An O atom (bonded to 2 Ga and 1 Zn; 3.58 Å from the defect) at an O vacancy (charge 0; the missing O was bonded to 2 Ga and 1 Zn; nearest metals Ga at 1.4 Å, Zn at 1.8 Å, Ga at 2.1 Å, Ga at 3.3 Å and Zn at 3.3 Å) in a-GaZnO (Ga:Zn = 1:1) was studied in LAK on r2SCAN geometries (remark: such values missed their lab check; a learned potential made the glass), where its oxygen-17 quadrupolar coupling C_Q equals 5.55 MHz.

Trichloro(propyl)silane adsorbed on bare W(110) (1.13 nm² cell) was studied in transition-state theory on rev-vdW-DF2//r2SCAN+rVV10 (remark: this method missed its lab check on desorption), where its Arrhenius parameter Ea of molecular desorption at 250 °C equals 0.74 eV, its log10 of the molecular desorption rate constant in s⁻¹ at 150 °C equals 8.8, its log10 of the molecular desorption rate constant in s⁻¹ at 250 °C equals 10.5, its log10 of the molecular desorption rate constant in s⁻¹ at 350 °C equals 11.6 and its log10 of the molecular desorption rate constant in s⁻¹ at 450 °C equals 12.4.

Within r2SCAN + a Boltzmann size-effect model, theta-TaN (P-6m2) ((11-20) top surface, current in that plane and perpendicular to [0001], single crystal with fully diffuse surfaces) (remark: not checked against measurements; its bulk resistivity comes from a calculation that missed its lab check) is found to have a resistivity at 295 K for a film thickness of 5 nm of 190 μΩ-cm, a resistivity at 295 K for a film thickness of 10 nm of 120 μΩ-cm and a resistivity at 295 K for a film thickness of 20 nm of 79.8 μΩ-cm.

Within RPBE//r2SCAN+rVV10, initially unpassivated iridium (111) surface with hydrogen adsorbed to an areal density of 23.6 atoms/nm² (surface area of 0.76 nm² per cell) (remark: r2SCAN+rVV10 missed its lab check on level shifts) is found to have a φ of 4.53 eV and a Φ(modified) − Φ(unmodified) of -0.83 eV.

The reaction O-H* + HfCl4 → O-HfCl3* + HCl (first ligand exchange) on hydroxylated anatase TiO₂(001) surface with a terminal OH density of 4.7 nm⁻² (A = 1.28 nm² per surface cell) was studied in rev-vdW-DF2//r2SCAN+rVV10 (remark: r2SCAN+rVV10 missed its lab check on barriers; a lower path may exist), where its activation barrier from the adsorbed state equals 0.65 eV, its apparent barrier referenced to separated reactants equals -0.47 eV, its barrier for the back reaction of the adsorbed products equals 0.40 eV and its overall kinetic barrier for reaction and desorption (largest cumulative climb between any state and a later one) equals 0.65 eV.

the reaction Al(hfac)(CH3)* → Al(hfac)* + CH3* on Al-terminated θ-CuAl2(001) (hfac: hexafluoroacetylacetonate) was studied in rev-vdW-DF2 (remark: this method puts whole depositions too far uphill), where its ΔEr (each adsorbed species calculated separately) equals 0.93 eV.

the reaction NiCp2(g) + 1/3 Si3H8(g) → NiSi(s) + 2 CpH(g) + 1/3 H2(g) was studied in RPBE//rev-vdW-DF2 (remark: this method missed its lab check, putting depositions too far uphill), where its reaction energy from total electronic energies equals -1.95 eV, its ΔG_rxn (200 °C, each gas at 1 bar) equals -2.42 eV, its ΔG_rxn (300 °C, each gas at 1 bar) equals -2.53 eV and its ΔG_rxn (400 °C, each gas at 1 bar) equals -2.64 eV.

Within LC-ωPBE-D3(BJ)/SMD//B3LYP-D4, the cleavage of the Ga–Sb bond by HBr in water for the GaCl₂(H₂O)-SbH₂ cluster model of GaSb (3 additional explicit water molecules, 1 M preassociated etchant, incoming ligand binds to the metal first) (remark: this method missed its lab check; a structure keeps a stray imaginary mode; includes the metal's uptake of water; the metal may hold too few waters) is found to have a complexation free energy at 25 °C (reactant complex minus separated reactants) of 8.3 kJ/mol.